Au2NiSr (R3m, #160) by HSE06 hybrid DFT -> calculated band gap 0.00 eV
Ga3N2As (P3m1), +2% biaxial strain in the (10-10) plane by HSE06 hybrid DFT -> calculated band gap 0.00 eV
ZnLiZrHf (P4mm, #99) by r2SCAN meta-GGA -> calculated band gap 0.00 eV
ZnNiLaSi (R3m, #160) by HSE06 hybrid DFT -> calculated band gap 0.00 eV